SiCl2 on an amorphous HfO2 film surface with [OH] = 6.7 nm⁻² (associative (non-dissociative) adsorption at 0.84 nm⁻²) was studied in r²SCAN+rVV10 (remark: one small patch, and a learned potential made the glass; a bond of the surface opens), where its E_def(surface) equals 2.15 eV, its energy cost of distorting the adsorbate from its free geometry to its adsorbed geometry equals 0.31 eV, its E_int between the deformed adsorbate and surface equals -4.54 eV, its E_ads,nl (nonlocal dispersion part of the adsorption energy) equals -0.27 eV, its ΔE_ZPE on adsorption equals 0.05 eV and its highest harmonic vibrational frequency of the adsorbate equals 858 cm⁻¹.
Within r²SCAN+rVV10, (2,4-dimethylpentadienyl)(ethylcyclopentadienyl)ruthenium adsorbed on TiN(111), with a full layer of O in the places of the next N (associative (non-dissociative) adsorption at 1.08 nm⁻²) (remark: an idealized termination; a bond of the surface opens) is found to have an E_def(surface) of 1.66 eV, an energy cost of distorting the adsorbate from its free geometry to its adsorbed geometry of 0.25 eV, an E_int between the deformed adsorbate and surface of -3.32 eV and an E_ads,nl (nonlocal dispersion part of the adsorption energy) of -0.74 eV.
Within r²SCAN+rVV10, (3-aminopropyl)triethoxysilane adsorbed on Si(100)-(2×1), with one Cl on each dimer atom (associative (non-dissociative) adsorption at 0.42 nm⁻²) is found to have an E_def(surface) of 1.63 eV, an energy cost of distorting the adsorbate from its free geometry to its adsorbed geometry of 0.17 eV, an E_int between the deformed adsorbate and surface of -2.73 eV and an E_ads,nl (nonlocal dispersion part of the adsorption energy) of -0.68 eV.
Within r²SCAN+rVV10, HexSH adsorbed on amorphous SiO2 with 4.1 OH per nm² (associative (non-dissociative) adsorption at 0.69 nm⁻²) (remark: one small patch, and a learned potential made the glass; the surface is metastable, as it has a lower form) is found to have an E_def(surface) of 0.16 eV, an energy cost of distorting the adsorbate from its free geometry to its adsorbed geometry of 0.04 eV, an E_int between the deformed adsorbate and surface of -1.25 eV and an E_ads,nl (nonlocal dispersion part of the adsorption energy) of -0.53 eV.